compound	symmetry	theory	magnetic moment [μB per atom]
monoclinic Cr(SeO3)2	#14	r²SCAN+U	0.2
triclinic Li2CdFeF6	#1	r²SCAN+U	0.4
tetragonal La2Sc4Si3O2	#139	r2SCAN	0.1
Mg2ZrCu	P4mm	r2SCAN	0.2